Calculated properties

[r2SCAN+U] KFeO2 (210) (space group Pna21) (remark: may be polar): surface formation energy = 0.9 J m-2
[DFT (r2SCAN)] MnNi2 (103) (space group I4/mmm): surface formation energy = 2.0 J m-2
[DFT (r2SCAN)] Fe7Si (211) (space group Pm-3): surface formation energy = 2.1 J m-2
[r2SCAN+rVV10] Sc2Sn3Sb2S12 (001) (space group C2/m): surface formation energy = 0.1 J m-2